First-principles data

Task: estimate the LDA result for Hf2Nb2Ta3TiC8 in P1 (remark: doubtful: it includes the strain energy of another functional's geometry).
Answer: mixing enthalpy with respect to C2/m HfNbTi2C4 and C2/m HfNbTa2C4 -12.68 meV/atom